Computed values

GGA-PBEsol run on WC (space group P-6m2), WC-type structure, in biaxial tension in (10-10), equal strains in the plane, free along its normal (remark: past the first instability in r2SCAN) finished: mean in-plane true stress (at 12% biaxial strain) = 66.2 GPa, mean in-plane true stress (at 14% biaxial strain) = 69.6 GPa, mean in-plane true stress (at 16% biaxial strain) = 70.6 GPa, mean in-plane true stress (at 17% biaxial strain) = 70.5 GPa, mean in-plane true stress (at 18% biaxial strain) = 67.9 GPa
GGA-PBEsol run on aluminium arsenide (space group F4̄3m), under equibiaxial tensile strain in the (111) plane, relaxed along the normal finished: mean in-plane true stress (at 24% biaxial strain) = 13.7 GPa, mean in-plane true stress (at 26% biaxial strain) = 13.5 GPa